Computed values

hexagonal Ti<sub>5</sub>Ge<sub>3</sub>O (P6<sub>3</sub>/mcm, No. 193), Zr substituting for Ti (8-fold site), on 1 of 20 sublattice sites
functional: PBEsol
mean density of states in a window of roughly ±0.4 eV centred on E<sub>F</sub>: 0.576 states/eV per atom

trigonal YPt<sub>6</sub>B<sub>2</sub> (P-31m, No. 162)
functional: HSE06
mean density of states in a window of roughly ±0.4 eV centred on E<sub>F</sub>: 0.255 states/eV per atom

rhombohedral tantalum disulfide (R-3m, No. 166)
functional: r2SCAN+rVV10+SOC
mean density of states in a window of roughly ±0.4 eV centred on E<sub>F</sub>: 0.464 states/eV per atom

NbRu6Al5 (Immm)
functional: r2SCAN+SOC
mean density of states in a window of roughly ±0.4 eV centred on E<sub>F</sub>: 0.625 states/eV per atom

MnFe2Co2Ni7 (P4/mmm), Ru substituting for Fe, 1 in 8
functional: r²SCAN
mean density of states in a window of roughly ±0.4 eV centred on E<sub>F</sub>: 0.611 states/eV per atom
spin polarization around the Fermi energy: -47.49 %
net spin magnetization integrated over the cell: 71.01 μB
maximum spin magnetic moment on a single atom: 3.644 μB

Ge10Si5C (Pm)
functional: r²SCAN
mean density of states in a window of roughly ±0.4 eV centred on E<sub>F</sub>: 0.072 states/eV per atom

hexagonal ZrMn<sub>6</sub>AlSn<sub>5</sub> (P-6m2, No. 187)
functional: PBEsol
remark: doubtful: the average over energy may be far from the value at the Fermi level itself, and can even change the other way
mean density of states in a window of roughly ±0.4 eV centred on E<sub>F</sub>: 0.625 states/eV per atom
spin polarization around the Fermi energy: 8.85 %

tetragonal Mg<sub>2</sub>TiIr<sub>5</sub>B<sub>2</sub> (P4/mbm, No. 127)
functional: PBEsol
remark: doubtful
mean density of states in a window of roughly ±0.4 eV centred on E<sub>F</sub>: 0.233 states/eV per atom